Formula & Symmetry & System & Method & Remark & Result \\
\hline
monoclinic ScFe6Ga6 & C2/m & - & PBEsol+DMFT & - & largest persistent d-electron local moment in the paramagnet 1.511 μB; largest unscreened (instantaneous) d-shell local moment 2.189 μB \\
β-Mn3Al9Si & - & vanadium substitutional on Mn, site fraction 1/6 & PBEsol+DMFT & - & largest persistent d-electron local moment in the paramagnet 0.953 μB; largest unscreened (instantaneous) d-shell local moment 2.084 μB \\
Cu3FeSe4 & P-43m & Al substituting for Fe, 1 in 4 & PBEsol+DMFT & - & largest persistent d-electron local moment in the paramagnet 2.217 μB; largest unscreened (instantaneous) d-shell local moment 2.607 μB \\
orthorhombic VSe & Cmcm & Mo substitutional on vanadium, site fraction 1/16 & PBEsol+DMFT & - & largest persistent d-electron local moment in the paramagnet 2.933 μB; largest unscreened (instantaneous) d-shell local moment 3.092 μB \\
cubic In2MnZnF6 & Fm-3m & - & PBEsol+DMFT & - & largest persistent d-electron local moment in the paramagnet 4.908 μB; largest unscreened (instantaneous) d-shell local moment 4.917 μB \\
Ni2CuIn2 & P-3m1 & - & PBEsol+DMFT & - & largest persistent d-electron local moment in the paramagnet 0.065 μB; largest unscreened (instantaneous) d-shell local moment 0.956 μB \\
cubic WCrMn4 & F-43m & Cu substitutional on Cr, site fraction 1/4 & PBEsol+DMFT & - & largest persistent d-electron local moment in the paramagnet 0.952 μB; largest unscreened (instantaneous) d-shell local moment 2.311 μB \\
monoclinic ordered Na0.5Li0.5RuO3 & C2 & - & PBEsol+DMFT & - & largest persistent d-electron local moment in the paramagnet 0.381 μB; largest unscreened (instantaneous) d-shell local moment 1.722 μB; quasiparticle mass enhancement 1/Z 1.390 \\
trigonal Mg2CoBr6 & P-31m & two-dimensional (2D) nanosheet, 1-layer slab & PBEsol+DMFT & - & largest persistent d-electron local moment in the paramagnet 2.925 μB; largest unscreened (instantaneous) d-shell local moment 2.939 μB \\
cubic VFeCoGa & F-43m & neutral Co-site vacancy, 32 atoms per supercell & PBEsol+DMFT & - & largest persistent d-electron local moment in the paramagnet 0.555 μB; largest unscreened (instantaneous) d-shell local moment 1.835 μB \\
Cu2PtNiAl4 & P4/mmm & - & PBEsol+DMFT & - & largest persistent d-electron local moment in the paramagnet 0.015 μB; largest unscreened (instantaneous) d-shell local moment 0.913 μB; quasiparticle mass enhancement 1/Z 1.032 \\
δ-Al3Ni2 & P-3m1 & Fe substituting for Al (11-fold site), 1 in 18 & PBEsol+DMFT & - & largest persistent d-electron local moment in the paramagnet 2.679 μB; largest unscreened (instantaneous) d-shell local moment 2.883 μB \\
rhombohedral Co3Ga3Ge & R-3m & neutral Co-on-Ge antisite, 28 atoms per supercell & PBEsol+DMFT & - & largest persistent d-electron local moment in the paramagnet 1.458 μB; largest unscreened (instantaneous) d-shell local moment 1.792 μB \\
delafossite AgAlO2 & R-3m & Cr substituting for Ag, 25% Cr & PBEsol+DMFT & - & largest persistent d-electron local moment in the paramagnet 4.615 μB; largest unscreened (instantaneous) d-shell local moment 4.658 μB \\
cubic RuO2 & Pa-3 & - & PBEsol+DMFT & - & largest persistent d-electron local moment in the paramagnet 0.526 μB; largest unscreened (instantaneous) d-shell local moment 1.676 μB \\
tetragonal LaTiGe & P4/nmm & (100) surface, t_film = 8.2 Å & PBEsol+DMFT & - & largest persistent d-electron local moment in the paramagnet 0.410 μB; largest unscreened (instantaneous) d-shell local moment 1.684 μB; quasiparticle mass enhancement 1/Z 1.240 \\
Na3Mn2SbO6 & C2/m & Pb substituting for Mn, 1 in 6 & PBEsol+DMFT & - & largest persistent d-electron local moment in the paramagnet 4.864 μB; largest unscreened (instantaneous) d-shell local moment 4.877 μB \\
CaIrO3-type MgSiO3 & - & Ni substitutional on Si, site fraction 1/6 & PBEsol+DMFT & - & largest persistent d-electron local moment in the paramagnet 0.020 μB; largest unscreened (instantaneous) d-shell local moment 1.165 μB \\
Mn2AuC & R-3m & Li substituting for Au, 14.3% Li & PBEsol+DMFT & - & largest persistent d-electron local moment in the paramagnet 2.584 μB; largest unscreened (instantaneous) d-shell local moment 3.007 μB \\
MoNi9Al2 & P4/mmm & Mn substituting for Ni (site 4 of 4), 11.1% Mn & PBEsol+DMFT & - & largest persistent d-electron local moment in the paramagnet 1.901 μB; largest unscreened (instantaneous) d-shell local moment 2.623 μB \\
tetragonal Ti4Fe5Ga & P4/mmm & - & PBEsol+DMFT & - & largest persistent d-electron local moment in the paramagnet 0.222 μB; largest unscreened (instantaneous) d-shell local moment 1.710 μB; quasiparticle mass enhancement 1/Z 1.305 \\
rhombohedral ZnCr2GeO6 & R3 & - & PBEsol+DMFT & - & largest persistent d-electron local moment in the paramagnet 2.940 μB; largest unscreened (instantaneous) d-shell local moment 3.070 μB \\
tetragonal BaNiZnAs2 & I-4m2 & (100) surface, t_film = 4.1 Å & PBEsol+DMFT & - & largest persistent d-electron local moment in the paramagnet 0.126 μB; largest unscreened (instantaneous) d-shell local moment 0.963 μB; quasiparticle mass enhancement 1/Z 1.238 \\
hexagonal TiCrC & P-62m & - & PBEsol+DMFT & - & largest persistent d-electron local moment in the paramagnet 0.619 μB; largest unscreened (instantaneous) d-shell local moment 1.990 μB \\
monoclinic Cu2Cr3TaS8 & P2/m & Al substitutional on Cr (site 2 of 2), site fraction 1/6 & PBEsol+DMFT & not the ground state & largest persistent d-electron local moment in the paramagnet 2.983 μB; largest unscreened (instantaneous) d-shell local moment 3.236 μB \\
full-Heusler MnCo2Si & - & Li substitutional on Co, site fraction 1/16 & PBEsol+DMFT & - & largest persistent d-electron local moment in the paramagnet 3.308 μB; largest unscreened (instantaneous) d-shell local moment 3.502 μB \\
hexagonal Mg15Mn & P-6m2 & neutral Mg-site vacancy (site 2 of 5), 48 atoms per supercell & PBEsol+DMFT & - & largest persistent d-electron local moment in the paramagnet 3.268 μB; largest unscreened (instantaneous) d-shell local moment 3.389 μB \\
tetragonal TaCo2Ni & I-4m2 & (100) surface, t_film = 5.4 Å & PBEsol+DMFT & - & largest persistent d-electron local moment in the paramagnet 1.101 μB; largest unscreened (instantaneous) d-shell local moment 1.694 μB; quasiparticle mass enhancement 1/Z 2.216 \\
tetragonal MnPd6Al & P4/mmm & - & PBEsol+DMFT & - & largest persistent d-electron local moment in the paramagnet 4.080 μB; largest unscreened (instantaneous) d-shell local moment 4.165 μB \\
rhombohedral TlCrC2O6 & R-3 & - & PBEsol+DMFT & - & largest persistent d-electron local moment in the paramagnet 2.949 μB; largest unscreened (instantaneous) d-shell local moment 3.087 μB \\
Ti2Co3Ga & P-3m1 & - & PBEsol+DMFT & - & largest persistent d-electron local moment in the paramagnet 0.517 μB; largest unscreened (instantaneous) d-shell local moment 1.602 μB; quasiparticle mass enhancement 1/Z 1.764 \\
orthorhombic ordered Zr0.5Ti0.5V2N & Imma & - & PBEsol+DMFT & - & largest persistent d-electron local moment in the paramagnet 0.406 μB; largest unscreened (instantaneous) d-shell local moment 1.930 μB; quasiparticle mass enhancement 1/Z 1.363 \\